Calculated properties

r2SCAN+rVV10 predicts that the short-circuited Ir/PbZr0.5Ti0.5O3/Ir heterostructure (tetragonal P4mm film, all layers (001)-oriented) (16 cation planes thick, ending in (Zr,Ti)O2 below and PbO above, ordered alloy, fcc Ir strained to fit the film, abrupt single-domain model, polarized toward the top interface, at the interface that the polarization points away from) (remark: not checked against measurements) has an areal density of Ti(film)–Ir(electrode) contacts of 12.6 per nm², a closest Ti(film)···Ir(electrode) contact of 3.12 angstrom and a ⟨d⟩ of Ti(film)–Ir(electrode) contacts of 3.13 angstrom.